First-principles data

When the (110) surface of gamma-CuI (space group F-43m) (14.7 Å film) is calculated with PBEsol, the surface energy is 0.16 J/m².
We ran PET-OMAD-S (machine-learned potential) on the (110) surface plane of zinc blende cadmium telluride (space group F4̄3m, No. 216) (11.7 Å film) and found that its surface energy is 0.26 J/m².
When the (100) surface plane of tungsten digermanide (space group I4/mmm, No. 139) (5.0 Å film) is calculated with SevenNet-0 (machine-learned potential), the surface energy is 1.14 J/m².
When the (010) surface of W3Mo (space group P21/m) (8.9 Å film) is calculated with PET-OMAD-S (machine-learned potential), the surface energy is 3.36 J/m².